AM05 gives Ag1 Zr3 (#221) a lowest optical phonon at the zone centre (negative if imaginary) of 119.3 cm⁻¹.

rVV10 predicts that VHfAs2Cl2 (P2/m) (at 0.5 GPa) has a lattice constant a of 6.000 Å, a lattice constant b of 3.315 Å, a lattice constant c of 8.059 Å, a density of 6.080 g/cm³, a mean distance to the nearest neighbour of 2.528 Å and a mean distance from the Hf site to its 8 nearest neighbours of 2.782 Å.

MACE-MPA-0 (machine-learned potential) predicts that Nd1 O2 S1 Ti1 (#123) has a volume of 15.1 Å³/atom.

DFT (PBEsol) gives Hf3 O8 Zr1 (#25) (keeping the Hf3GeO8 lattice) a mean distance to the nearest neighbour of 2.039 Å and a mean distance from the Zr site to its 4 nearest neighbours of 2.052 Å.